According to r²SCAN, TiIrVO₆ (titanium iridium vanadium oxide) [P4̄2₁m] has a volume per atom of 10.3 Å^3/atom.